Computed values

r²SCAN predicts that an In atom (bonded to 6 O; 3.53 Å from the defect) at interstitial H (charge -1; as a hydroxyl; nearest metals Ga at 2.2 Å, Ga at 2.5 Å, Ga at 2.7 Å, Zn at 2.8 Å and In at 3.0 Å) in amorphous InGaZnO4 (remark: not checked against measurements; a learned potential made the glass; metals trap two of the electrons, and in HSE06 such forms are almost never as stable as charge +1; includes a lasting rearrangement of the glass; without the cell's charged background, about 0.2 eV higher per unit of positive charge; with the core hole its sign may differ) has an initial-state In 1s core-level binding energy shift relative to the In average in the defect-free film of -0.28 eV and an initial-state In 1s core-level binding energy shift relative to the same atom in the defect-free structure of -0.07 eV.